## AuZn2 intermetallic (Pnma)
r2SCAN results
shear modulus of elasticity: 32 GPa
Young modulus: 86 GPa

## Cu2ZnTiTe4 (P-42m), (111) surface
r2SCAN results
surface energy σ: 0.42 J/m2

## magnesium zirconium oxide MgZr2O5 (Cmcm)
Boltzmann equation in r2SCAN results
relative coherence contribution to the lattice thermal conductivity at 300 K (BTE, r2SCAN): 4.73 %
max-to-min anisotropy ratio of the phonon thermal conductivity at 300 K from r²SCAN BTE calculations: 1.29
r2SCAN BTE phonon thermal conductivity κph in the direction of poorest heat conduction at 300 K: 8.06 W/mK
average phonon linewidth-to-frequency ratio at 300 K from the Boltzmann transport equation with r2SCAN: 2.58 %
directionally averaged lattice contribution to the thermal conductivity at 300 K (DFT, r2SCAN): 9.5 W/mK

## ZnVN2 (I-42d)
r2SCAN results
volume per atom: 11.4 Å³/atom

## rubidium magnesium titanium bromide Rb3MgTiBr9 (P-31m)
r2SCAN with independent particles and HSE06's gap, at long wavelengths results
Δn(ω→0) in the IPA: 0.002
zero-frequency IPA refractive index n(0): 1.90

## lanthanum indium selenide LaInSe2 (Amm2), (010) facet
r2SCAN+rVV10 results
surface energy σ: 0.82 J/m2

## Mg2FeGaAl2O8 (C2221)
r2SCAN+U results
maximum local magnetic moment: 3.83 Bohr magnetons
saturation magnetization: 0.00 T
energy by which FM order is favored over the best competing order: -16 meV per magnetic atom

## praseodymium neodymium telluride PrNdTe2 (P63mc)
r2SCAN+rVV10, for the best-conducting or the mean polarisation results
remark: above a zero of ε1 at 2.27 eV that is too damped to count
lowest plasmon energy for the electric field along the most conductive direction or averaged over directions: 15.17 eV

## Cs2GeCl2F2 (Pnma)
DD-r2SCANH with spin-orbit coupling results
computed electronic band gap: 7.42 eV

## strontium tin sulfide Sr3SnS4 (R3m)
HSE06 results
computed lowest direct bandgap: 1.59 eV

## YBe2(BO3)2(OH)·H2O (P1)
HSE06 with spin-orbit coupling results
computed electronic band gap: 7.51 eV

## NaSi2 (P-3m1)
optB86b-vdW results
D_calc: 2.00 g/cm^3
E_compound − E_competing phases: 83 meV atom⁻¹
DOS at the Fermi level: 0.42 per eV per atom
experimental value: NaSi2 (tetragonal): density 1.32 g/cm³